Relaxed structures from a DFT study of In on Hf's site near the interface of amorphous HfO2 on amorphous InGaZnO4

They can include metastable forms and reference structures, such as a clean host or a free molecule. Learned potentials proposed many of the starting structures, and made any amorphous part.

A periodic cell (Ga20Hf39In21O160Zn20, charge -1), relaxed in HSE06:
260
Lattice="11 0 0 0 11 0 0 0 26.3517" pbc="T T T"
O 7.853 1.037 0.072
O 6.018 8.399 0.12
In 1.7 9.304 0.233
O 4.333 5.717 0.437
O 5.154 0.084 0.475
Ga 0.856 4.321 0.721
O 3.405 8.267 0.672
In 9.508 2.139 0.884
O 10.368 5.585 0.871
Zn 5.209 2.017 1.018
O 0.181 7.955 1.123
O 7.632 9.765 1.528
Zn 6.951 7.478 1.593
O 7.16 5.407 1.699
In 4.817 9.554 1.806
O 0.727 10.282 1.845
In 1.862 1.027 1.901
In 9.682 9.537 1.853
O 0.768 2.844 2.001
O 1.822 5.366 1.979
Zn 7.253 0.587 2.059
O 3.624 2.135 2.204
Ga 8.982 5.498 2.211
In 3.614 6.595 2.206
O 8.764 7.434 2.298
O 6.595 2.411 2.381
Ga 0.631 6.759 2.464
O 9.242 0.867 2.644
O 9.219 3.656 2.623
O 5.33 7.742 2.779
O 3.184 10.431 2.817
Zn 2.917 3.76 2.899
Zn 6.177 4.205 2.941
O 1.96 7.818 3.118
O 5.831 10.838 3.378
O 4.47 4.874 3.46
O 10.439 5.918 3.623
Ga 1.608 9.61 3.558
Zn 4.214 0.917 3.707
Zn 8.139 2.45 3.846
In 0.082 3.845 3.785
O 10.277 9.292 3.909
O 1.202 0.611 4.081
O 7.635 6 4.537
In 9.091 7.599 4.501
In 10.177 0.37 4.578
O 1.964 4.016 4.584
In 5.77 7.204 4.746
Ga 6.829 10.388 4.824
O 3.658 6.839 4.927
O 6.754 3.294 5.024
O 7.271 8.659 4.961
O 8.162 0.679 5.218
O 10.176 2.647 5.183
O 3.726 1.705 5.389
O 2.031 9.433 5.409
In 3.61 4.845 5.529
Ga 7.234 4.829 5.898
In 1.998 0.623 6.072
Zn 5.421 2.16 6.062
Ga 2.978 8.026 6.104
O 5.954 0.109 6.283
O 5.613 5.632 6.298
O 9.906 7.5 6.433
O 10.946 10.753 6.473
O 4.736 8.495 6.658
Zn 0.364 8.799 6.752
Ga 10.614 3.058 6.93
Ga 7.726 0.971 7.08
O 0.047 4.772 7.416
O 8.31 4.896 7.392
O 1.802 7.426 7.357
Ga 4.857 10.16 7.429
O 3.27 4.492 7.535
O 0.988 1.934 7.566
Ga 9.734 6.101 7.568
O 6.473 2.244 7.699
Zn 5.543 7.01 7.699
O 3.109 10.699 7.667
O 9.18 2.177 7.761
O 8.457 10.584 8.036
Zn 1.728 5.608 8.073
In 10.381 0.39 8.415
O 7.156 7.343 8.671
O 0.568 9.541 8.809
In 7.784 3.459 8.94
O 5.765 10.432 8.955
Zn 2.032 2.316 9.115
Ga 4.226 4.551 9.198
O 4.462 6.466 9.189
Ga 2.347 10.021 9.243
O 10.152 6.7 9.302
In 7.527 9.244 9.286
Zn 5.519 1.375 9.446
O 3.944 2.707 9.524
O 6.09 4.527 9.915
Ga 10.842 8.337 10.037
O 3.61 8.933 9.993
O 2.373 5.415 10.062
O 2.139 0.523 10.219
O 7.167 1.971 10.33
O 10.083 0.908 10.366
In 6.278 6.637 10.506
Ga 3.117 7.154 10.476
O 9.247 9.063 10.62
O 8.929 3.985 10.661
Ga 9.512 5.726 10.77
O 1.317 2.817 10.871
O 1.359 7.916 10.992
O 6.428 8.805 11.078
O 5.002 0.632 11.233
Ga 4.846 9.821 11.172
In 8.373 0.712 11.423
Zn 0.654 0.723 11.515
In 3.395 1.865 11.516
Ga 1.629 4.475 11.577
O 8.085 6.5 11.594
Zn 6.899 3.389 11.735
O 10.942 5.368 11.825
O 4.495 6.731 11.79
O 3.388 3.913 12.175
O 0.467 10.045 12.549
In 9.976 3.3 12.557
In 8.537 8.513 12.577
Ga 4.415 5.234 12.817
O 4.15 9.38 12.827
O 8.1 2.219 12.915
Ga 1.073 8.38 12.882
O 6.102 4.502 13.105
O 8.023 10.55 13.052
O 10.978 1.63 13.177
O 10.362 7.634 13.328
O 2.927 1.061 13.352
O 1.953 6.806 13.423
O 1.043 4.103 13.458
Zn 5.48 8.278 13.536
Zn 7.575 5.803 13.688
O 7.186 7.663 13.84
O 9.288 4.743 13.927
Hf 0.127 5.852 14.073
Zn 10.74 10.851 14.085
In 1.805 2.394 14.306
Zn 3.257 10.355 14.26
O 4.169 5.59 14.616
Hf 7.715 0.991 14.681
O 1.838 8.899 14.843
O 6.02 2.302 15.147
Hf 2.916 7.179 15.265
O 4.683 8.177 15.348
O 9.302 0.023 15.399
Hf 5.366 4.179 15.446
O 0.881 0.179 15.699
O 8.854 2.462 15.697
O 7.102 5.209 15.654
O 1.556 5.691 15.741
O 3.502 2.952 15.828
O 6.446 10.87 15.832
O 10.097 6.071 15.872
O 0.723 2.684 15.969
Hf 8.936 4.439 16.138
O 3.875 10.673 16.1
Hf 4.811 1.315 16.537
Hf 10.355 1.299 16.654
Hf 5.699 9.169 16.761
Hf 1.137 9.58 16.846
O 7.372 8.108 16.987
O 2.295 7.769 17.179
O 10.665 8.165 17.215
Hf 1.936 3.327 17.447
O 5.36 4.35 17.419
Hf 0.501 6.303 17.391
O 10.777 4.243 17.511
O 4.97 7.455 17.936
O 10.449 10.575 17.891
O 8.202 4.674 17.968
O 5.971 1.508 18.14
Hf 6.595 6.157 18.137
Hf 8.923 8.742 18.173
O 9.354 1.962 18.322
O 3.537 2.218 18.254
O 2.279 10.214 18.321
O 1.084 1.917 18.548
O 2.029 5.128 18.509
O 5.095 9.938 18.619
O 7.931 10.406 18.682
Hf 3.488 8.497 19.04
Hf 5.242 3.239 19.215
O 8.034 7.176 19.207
Hf 9.786 3.802 19.251
O 10.547 6.039 19.291
Hf 2.569 0.813 19.645
Hf 9.589 0.444 19.65
O 5.749 5.353 19.737
O 1.624 7.768 19.741
Hf 6.286 0.226 19.824
O 9.918 8.791 20.024
O 6.837 2.586 20.259
O 4.56 1.283 20.405
Hf 1.334 5.747 20.355
O 8.611 4.791 20.521
O 0.444 0.149 20.598
O 2.952 9.937 20.636
O 0.426 3.983 20.667
O 4.212 7.614 20.707
O 9.659 2.229 20.77
O 4.111 3.826 20.796
Hf 9.214 6.707 20.863
O 8.074 0.182 21.01
Hf 0.722 9.112 21.061
O 2.251 1.95 21.357
O 5.965 9.886 21.502
Hf 4.628 5.72 21.597
Hf 0.36 2.216 21.846
Hf 7.574 3.599 21.807
O 0.112 6.951 21.752
O 7.897 7.788 21.913
O 2.502 5.898 21.972
Hf 4.105 2.323 22.319
O 6.454 5.211 22.298
Hf 4.136 9.207 22.266
Hf 7.871 9.748 22.428
O 2.025 8.657 22.606
O 10.055 9.522 22.59
O 4.012 0.215 22.852
O 6.141 2.448 22.92
O 8.861 5.505 22.875
O 5.049 7.375 23.122
O 4.106 4.271 23.216
O 8.706 2.83 23.314
Hf 1.497 6.921 23.429
O 0.577 0.794 23.451
O 0.379 3.368 23.513
Hf 7.211 6.69 23.578
O 8.484 0.066 24.047
O 7.224 8.731 24.144
O 3.228 2.099 24.299
Hf 9.665 4.384 24.369
Hf 10.38 10.399 24.384
O 3.916 9.257 24.516
O 6.095 0.287 24.58
Hf 7.275 1.975 24.588
O 0.056 6.003 24.584
O 2.92 6.324 24.697
Hf 4.097 0.228 24.872
O 5.855 5.82 24.908
O 0.586 8.616 24.901
Hf 1.174 2.047 24.987
Hf 3.966 4.346 25.174
O 8.472 6.341 25.26
Hf 4.543 7.408 25.321
O 8.206 3.584 25.637
O 5.525 3.067 25.757
Hf 7.255 10.004 25.792
O 10.769 0.791 25.92
O 10.723 3.311 25.941
Hf 10.135 7.257 25.862
O 9.285 9.229 25.912
O 2.227 3.678 25.999
O 2.349 0.364 26.117
Zn 6.802 4.786 26.261

A periodic cell (Ga20Hf39In21O160Zn20, charge -1), relaxed in HSE06:
260
Lattice="11 0 0 0 11 0 0 0 26.3517" pbc="T T T"
O 7.906 1.05 0.071
O 6.056 8.395 0.109
In 1.733 9.296 0.232
O 4.357 5.715 0.441
O 5.194 0.08 0.481
Ga 0.872 4.31 0.71
O 3.441 8.266 0.673
In 9.582 2.103 0.905
O 10.389 5.572 0.859
Zn 5.245 2.013 1.024
O 0.206 7.942 1.12
O 7.657 9.763 1.519
Zn 6.975 7.458 1.579
O 7.186 5.386 1.69
In 4.856 9.55 1.811
In 9.707 9.525 1.849
O 0.761 10.266 1.843
In 1.895 1.015 1.899
O 0.765 2.817 1.979
O 1.842 5.346 1.974
Zn 7.291 0.584 2.065
O 3.647 2.134 2.2
Ga 9.007 5.48 2.198
In 3.638 6.591 2.207
O 8.781 7.416 2.294
O 6.611 2.393 2.418
Ga 0.654 6.745 2.459
O 9.286 0.817 2.626
O 9.234 3.634 2.617
O 5.363 7.73 2.771
O 3.216 10.425 2.818
Zn 2.951 3.757 2.899
Zn 6.204 4.2 2.947
O 1.986 7.802 3.109
O 5.858 10.823 3.381
O 4.497 4.873 3.464
Ga 1.637 9.597 3.547
O 10.458 5.901 3.61
Zn 4.255 0.917 3.702
In 0.106 3.832 3.77
Zn 8.155 2.461 3.885
O 10.302 9.268 3.9
O 1.218 0.611 4.064
In 9.109 7.584 4.497
In 10.188 0.352 4.553
O 1.983 4.02 4.575
O 7.651 5.989 4.557
In 5.8 7.203 4.744
Ga 6.846 10.387 4.838
O 3.693 6.85 4.918
O 7.295 8.658 4.96
O 6.761 3.301 5.055
O 8.169 0.695 5.202
O 10.171 2.647 5.159
O 3.743 1.714 5.372
O 2.055 9.426 5.395
In 3.627 4.858 5.526
Ga 7.238 4.832 5.932
In 2.018 0.627 6.044
Zn 5.413 2.182 6.086
Ga 3.013 8.035 6.1
O 5.961 0.124 6.29
O 5.621 5.649 6.316
O 9.919 7.475 6.429
O 10.965 10.719 6.424
O 4.757 8.518 6.668
Zn 0.39 8.759 6.732
Ga 10.606 3.054 6.91
Ga 7.702 0.992 7.076
O 1.831 7.397 7.328
O 0.037 4.763 7.419
O 8.29 4.908 7.442
Ga 4.865 10.182 7.448
O 0.998 1.941 7.503
O 3.276 4.476 7.528
Ga 9.729 6.097 7.588
O 3.109 10.703 7.646
O 9.161 2.182 7.725
O 6.454 2.263 7.731
Zn 5.565 7.037 7.709
Zn 1.728 5.59 8.047
O 8.412 10.547 7.958
In 10.353 0.334 8.309
O 7.138 7.386 8.723
O 0.571 9.495 8.764
In 7.813 3.449 8.987
O 5.733 10.469 8.999
Zn 2.011 2.328 9.069
Ga 4.211 4.581 9.2
O 4.445 6.483 9.175
Ga 2.327 10.031 9.216
O 10.134 6.701 9.316
In 7.514 9.3 9.331
Zn 5.532 1.409 9.503
O 3.922 2.758 9.576
O 6.064 4.534 9.991
Ga 10.828 8.346 10.031
O 3.587 8.959 9.995
O 2.374 5.399 10.07
O 2.112 0.551 10.158
O 10.093 0.829 10.209
O 7.206 1.969 10.354
In 6.236 6.675 10.539
Ga 3.085 7.17 10.458
O 9.235 9.055 10.633
O 8.963 4.013 10.696
O 1.308 2.841 10.843
Ga 9.484 5.765 10.808
O 1.346 7.918 10.981
O 6.38 8.834 11.106
Ga 4.811 9.877 11.169
O 4.921 0.702 11.272
Zn 0.613 0.746 11.451
In 8.546 0.852 11.52
In 3.287 1.909 11.494
Ga 1.508 4.505 11.552
O 8.044 6.532 11.632
Zn 6.703 3.398 11.729
O 4.421 6.737 11.774
O 10.95 5.506 11.856
O 3.159 3.945 12.465
O 0.502 10.062 12.512
In 8.477 8.56 12.573
In 9.751 3.368 12.71
O 10.317 1.433 12.808
O 4.092 9.487 12.842
Ga 4.293 5.312 12.874
Ga 1.065 8.389 12.868
O 7.805 2.324 12.98
O 7.909 10.597 13.023
O 5.98 4.564 13.147
O 2.532 1.155 13.248
O 1.934 6.787 13.415
O 10.327 7.713 13.365
O 0.698 3.998 13.529
Zn 5.466 8.518 13.631
Zn 7.449 5.896 13.711
O 7.122 7.764 13.875
O 9.164 4.905 13.951
Zn 10.581 10.828 13.981
Hf 0.08 5.93 14.087
Zn 3.054 10.494 14.17
In 2.064 2.745 14.374
Hf 7.587 1.02 14.632
O 4.181 5.679 14.685
O 1.829 8.892 14.807
O 5.962 2.332 15.183
Hf 2.929 7.239 15.272
O 9.128 0.021 15.386
O 4.664 8.314 15.43
Hf 5.38 4.232 15.475
O 0.671 0.067 15.57
O 8.875 2.52 15.588
O 7.092 5.284 15.732
O 1.554 5.733 15.709
O 6.261 10.868 15.793
O 3.531 3.095 15.857
O 10.101 6.105 15.914
O 0.853 2.506 16.027
O 3.497 10.96 15.997
Hf 8.938 4.476 16.139
Hf 4.756 1.307 16.547
Hf 10.277 1.255 16.542
Hf 5.852 9.103 16.825
Hf 1.205 9.636 16.805
O 7.493 8.052 16.968
O 2.359 7.791 17.184
O 10.757 8.198 17.218
Hf 0.556 6.322 17.397
Hf 1.907 3.305 17.539
O 10.833 4.234 17.468
O 5.393 4.337 17.457
O 10.493 10.606 17.868
O 8.249 4.64 17.983
O 5.067 7.447 17.963
O 5.983 1.493 18.144
O 3.544 2.19 18.246
Hf 6.653 6.108 18.158
Hf 9.008 8.722 18.186
O 9.389 1.964 18.266
O 2.297 10.244 18.343
O 2.058 5.144 18.516
O 5.111 9.957 18.567
O 7.958 10.373 18.636
O 1.103 2.034 18.793
Hf 3.527 8.508 19.038
Hf 5.266 3.213 19.225
Hf 9.859 3.782 19.234
O 8.087 7.159 19.214
O 10.586 6.031 19.277
Hf 9.653 0.454 19.613
Hf 2.606 0.813 19.689
O 1.665 7.771 19.738
Hf 6.338 0.242 19.809
O 5.809 5.315 19.765
O 9.966 8.791 20.022
O 6.867 2.547 20.262
O 4.592 1.279 20.412
Hf 1.374 5.761 20.369
O 8.664 4.76 20.506
O 0.482 0.131 20.61
O 3.01 9.925 20.64
O 9.713 2.22 20.724
O 0.448 4.02 20.719
O 4.255 7.604 20.695
O 4.135 3.817 20.802
Hf 9.252 6.674 20.872
O 8.134 0.163 20.968
Hf 0.76 9.107 21.066
O 2.295 1.934 21.419
O 6.011 9.889 21.482
Hf 4.669 5.712 21.602
O 0.153 6.955 21.749
Hf 0.396 2.224 21.84
Hf 7.608 3.594 21.792
O 7.937 7.781 21.902
O 2.547 5.905 21.98
Hf 4.147 2.32 22.337
O 6.495 5.203 22.307
Hf 4.186 9.204 22.267
Hf 7.919 9.741 22.405
O 2.07 8.658 22.609
O 10.093 9.508 22.591
O 4.066 0.209 22.86
O 6.193 2.445 22.924
O 8.904 5.514 22.857
O 5.09 7.372 23.114
O 4.148 4.268 23.224
O 8.777 2.815 23.262
O 0.602 0.793 23.448
Hf 1.537 6.925 23.435
O 0.43 3.366 23.514
Hf 7.245 6.694 23.578
O 8.525 0.076 24.029
O 7.261 8.743 24.127
O 3.272 2.092 24.312
Hf 9.708 4.378 24.342
Hf 10.417 10.394 24.38
O 3.96 9.251 24.516
O 6.137 0.294 24.591
Hf 7.352 1.958 24.563
O 0.092 5.998 24.578
O 2.952 6.324 24.7
Hf 4.14 0.222 24.88
O 5.888 5.829 24.911
O 0.624 8.61 24.897
Hf 1.21 2.038 24.983
Hf 3.993 4.342 25.184
O 8.503 6.359 25.245
Hf 4.577 7.405 25.325
O 8.217 3.605 25.559
O 5.545 3.079 25.783
Hf 7.289 10.003 25.79
O 10.819 0.772 25.922
O 10.737 3.296 25.928
Hf 10.167 7.253 25.853
O 9.319 9.23 25.905
O 2.247 3.675 25.995
O 2.389 0.353 26.118
Zn 6.816 4.761 26.254

A periodic cell (Ga20Hf39In21O160Zn20, net moment 1 μB), relaxed in HSE06:
260
Lattice="11 0 0 0 11 0 0 0 26.3517" pbc="T T T"
O 7.914 1.03 0.064
O 6.051 8.384 0.105
In 1.714 9.287 0.245
O 4.346 5.705 0.427
O 5.178 0.073 0.484
Ga 0.857 4.294 0.716
O 3.431 8.257 0.663
O 10.373 5.557 0.847
In 9.583 2.082 0.921
Zn 5.216 2.007 1.028
O 0.193 7.93 1.123
O 7.657 9.759 1.512
Zn 6.958 7.448 1.587
O 7.174 5.384 1.687
In 4.834 9.546 1.814
In 1.878 1.007 1.919
In 9.695 9.505 1.863
O 0.737 10.261 1.853
O 0.74 2.802 1.983
O 1.827 5.338 1.975
Zn 7.266 0.576 2.056
O 3.628 2.128 2.214
Ga 8.995 5.477 2.198
In 3.623 6.583 2.193
O 8.769 7.415 2.297
O 6.598 2.394 2.396
Ga 0.646 6.74 2.471
O 9.225 3.636 2.624
O 9.252 0.835 2.659
O 5.34 7.728 2.77
O 3.194 10.417 2.826
Zn 2.944 3.756 2.913
Zn 6.187 4.198 2.949
O 1.976 7.804 3.11
O 5.843 10.824 3.386
O 4.481 4.888 3.468
O 10.444 5.899 3.614
Ga 1.616 9.594 3.567
Zn 4.227 0.903 3.717
In 0.088 3.825 3.781
Zn 8.137 2.445 3.859
O 10.283 9.271 3.92
O 1.199 0.605 4.084
O 7.624 5.993 4.54
In 9.084 7.584 4.503
In 10.172 0.354 4.586
O 1.969 4.009 4.582
In 5.763 7.199 4.745
Ga 6.825 10.383 4.847
O 3.656 6.854 4.95
O 6.749 3.294 5.032
O 7.263 8.651 4.972
O 8.154 0.683 5.228
O 10.172 2.647 5.188
O 3.719 1.696 5.389
O 2.02 9.434 5.419
In 3.596 4.862 5.543
Ga 7.22 4.83 5.907
In 1.983 0.635 6.078
Zn 5.405 2.17 6.064
Ga 2.97 8.038 6.13
O 5.951 0.11 6.31
O 5.601 5.635 6.31
O 9.89 7.506 6.44
O 10.932 10.762 6.484
O 4.718 8.514 6.691
Zn 0.347 8.809 6.753
Ga 10.596 3.072 6.934
Ga 7.706 0.996 7.085
O 0.024 4.784 7.433
O 8.284 4.917 7.409
O 1.78 7.446 7.375
Ga 4.834 10.18 7.455
O 0.963 1.948 7.583
O 3.243 4.523 7.551
Ga 9.715 6.115 7.581
O 6.442 2.266 7.707
Zn 5.522 7.016 7.705
O 3.088 10.729 7.683
O 9.155 2.199 7.766
Zn 1.699 5.631 8.087
O 8.428 10.615 8.059
In 10.36 0.413 8.424
O 7.131 7.358 8.684
O 0.539 9.569 8.816
In 7.763 3.484 8.943
O 5.716 10.455 9.006
Zn 1.982 2.34 9.144
Ga 4.181 4.585 9.22
O 4.438 6.49 9.21
O 10.132 6.718 9.319
In 7.501 9.262 9.287
Ga 2.312 10.057 9.255
Zn 5.476 1.422 9.453
O 3.897 2.747 9.549
O 6.058 4.545 9.958
Ga 10.814 8.368 10.039
O 3.573 8.961 9.999
O 2.339 5.447 10.09
O 2.102 0.555 10.24
O 7.136 2.004 10.319
O 10.061 0.947 10.377
In 6.247 6.665 10.515
Ga 3.086 7.186 10.496
O 9.214 9.082 10.62
O 8.902 4.015 10.677
Ga 9.492 5.755 10.787
O 1.272 2.848 10.915
O 1.322 7.955 11.009
O 6.405 8.828 11.089
Ga 4.836 9.879 11.122
O 4.968 0.695 11.258
In 8.339 0.752 11.405
In 3.353 1.924 11.537
Zn 0.624 0.772 11.551
Ga 1.594 4.507 11.619
O 8.057 6.519 11.615
Zn 6.824 3.428 11.715
O 4.471 6.774 11.815
O 10.909 5.38 11.869
O 3.34 3.968 12.213
O 0.349 10.068 12.533
In 9.906 3.347 12.562
In 8.505 8.534 12.565
Ga 4.39 5.275 12.835
O 4.146 9.444 12.797
O 8.001 2.247 12.921
Ga 1.016 8.418 12.884
O 7.946 10.581 13.022
O 6.066 4.524 13.141
O 10.839 1.657 13.225
O 2.771 1.116 13.322
O 1.92 6.827 13.4
O 10.321 7.657 13.36
O 0.965 4.096 13.549
Zn 5.486 8.368 13.506
Zn 7.521 5.844 13.676
O 7.164 7.707 13.864
O 9.236 4.795 13.953
Zn 10.531 10.844 14.029
Hf 0.107 5.889 14.112
Zn 3.234 10.431 14.166
In 1.637 2.345 14.411
Hf 7.545 1.01 14.623
O 4.156 5.624 14.645
O 1.818 8.962 14.762
O 5.858 2.274 15.125
Hf 2.938 7.251 15.195
O 4.689 8.275 15.342
O 9.098 10.965 15.375
Hf 5.306 4.172 15.465
O 0.756 0.355 15.595
O 8.692 2.455 15.676
O 7.05 5.211 15.696
O 1.574 5.802 15.729
O 6.217 10.845 15.762
O 3.35 2.938 15.873
O 10.118 6.06 15.958
Hf 8.884 4.455 16.095
O 3.436 10.816 16.08
O 0.527 2.751 16.171
Hf 4.697 1.243 16.552
Hf 10.132 1.218 16.595
Hf 1.321 9.755 16.741
Hf 5.851 9.052 16.77
O 7.524 8.064 16.912
O 2.411 7.86 17.127
O 10.829 8.277 17.136
O 5.339 4.28 17.429
Hf 0.635 6.441 17.393
O 10.9 4.203 17.472
Hf 1.996 3.315 17.562
O 10.498 10.616 17.842
O 5.091 7.414 17.919
O 8.265 4.616 17.958
O 5.977 1.459 18.108
Hf 6.667 6.075 18.149
Hf 9.04 8.727 18.12
O 9.37 1.951 18.32
O 3.568 2.148 18.274
O 2.29 10.239 18.375
O 2.124 5.136 18.507
O 5.129 9.92 18.532
O 7.993 10.363 18.611
O 1.147 2.028 18.787
Hf 3.548 8.488 19.017
Hf 5.295 3.174 19.225
O 10.603 5.952 19.189
O 8.11 7.15 19.16
Hf 9.862 3.739 19.273
Hf 9.669 0.411 19.651
Hf 2.611 0.801 19.717
O 5.83 5.283 19.736
O 1.656 7.722 19.658
Hf 6.343 0.201 19.786
O 9.987 8.772 19.969
O 6.9 2.524 20.25
O 4.617 1.246 20.414
Hf 1.39 5.729 20.353
O 8.664 4.744 20.485
O 0.502 0.102 20.608
O 3.014 9.881 20.632
O 0.45 3.999 20.708
O 4.25 7.56 20.66
O 9.727 2.191 20.752
O 4.156 3.785 20.794
Hf 9.25 6.665 20.829
O 8.133 0.127 20.957
Hf 0.779 9.07 21.034
O 2.305 1.923 21.433
O 6.013 9.852 21.457
Hf 4.666 5.686 21.596
O 0.154 6.929 21.69
Hf 7.62 3.573 21.806
Hf 0.41 2.209 21.874
O 7.954 7.749 21.882
O 2.542 5.872 21.966
Hf 4.164 2.299 22.347
O 6.492 5.179 22.29
Hf 4.192 9.181 22.264
Hf 7.919 9.709 22.404
O 2.067 8.622 22.584
O 10.097 9.488 22.563
O 8.895 5.462 22.833
O 4.074 0.186 22.855
O 6.206 2.43 22.918
O 5.084 7.344 23.09
O 4.147 4.247 23.218
O 8.787 2.785 23.272
O 0.606 0.775 23.449
Hf 1.535 6.897 23.429
O 0.441 3.355 23.524
Hf 7.246 6.662 23.566
O 8.522 0.042 24.018
O 7.25 8.712 24.11
O 3.275 2.07 24.313
Hf 9.698 4.365 24.353
Hf 10.417 10.367 24.369
O 3.962 9.229 24.498
O 6.135 0.276 24.595
Hf 7.357 1.937 24.571
O 0.086 5.984 24.561
O 2.95 6.309 24.684
Hf 4.136 0.198 24.884
O 5.89 5.817 24.904
O 0.625 8.59 24.891
Hf 1.209 2.012 24.999
Hf 3.981 4.323 25.182
O 8.514 6.331 25.215
Hf 4.577 7.39 25.32
O 8.2 3.595 25.554
O 5.531 3.068 25.783
Hf 10.165 7.238 25.847
Hf 7.293 9.979 25.784
O 10.812 0.741 25.915
O 10.726 3.269 25.931
O 9.312 9.202 25.888
O 2.237 3.657 25.999
O 2.383 0.337 26.121
Zn 6.796 4.74 26.261
